DFT results

[PET-OMat-S (machine-learned potential)] Co2Pt2NiAl (space group #99): second-order elastic constant C44 = 121.8 GPa, Poisson's ratio from the Hill-averaged bulk and shear moduli = 0.292, aggregate compressional wave velocity VP = 4.693 km s⁻¹, aggregate shear-wave velocity VS = 2.542 km s⁻¹, elastic-constant Debye temperature TD = 360.6 K
[DFT-PBEsol] HfIrCoIn (space group Imm2): second-order elastic constant C44 = 102.2 GPa, largest on-site spin moment = 0.976 μB, Poisson's ratio from the Hill-averaged bulk and shear moduli = 0.333, aggregate compressional wave velocity VP = 4.514 km s⁻¹, aggregate shear-wave velocity VS = 2.259 km s⁻¹, elastic-constant Debye temperature TD = 300.3 K